Calculations on Ba2ZrPbO6 (space group C2/m) with PBEsol yield a volume of 15.0 Å³ per atom.